DFT results

When the gas-phase dissociative ionization e⁻ + Mo(cod)(CO) → Mo(cod) + CO⁺ + 2 e⁻ (cod: 1,5-cyclooctadiene) is calculated with ωB97M-V//ωB97X-D3(BJ) (remark: not checked against measurements), the 0 K thermochemical threshold energy is 15.61 eV.
When OCHCHCO adsorbed on Co(0001) is calculated with r²SCAN+rVV10//rev-vdW-DF2 (remark: the same calculation in rev-vdW-DF2 missed its lab check on binding energies), the free energy of adsorption with harmonic vibrational contributions at 200 °C and 10 Pa is -0.93 eV, the free energy of adsorption with harmonic vibrational contributions at 300 °C and 10 Pa is -0.63 eV and the free energy of adsorption with harmonic vibrational contributions at 400 °C and 10 Pa is -0.34 eV.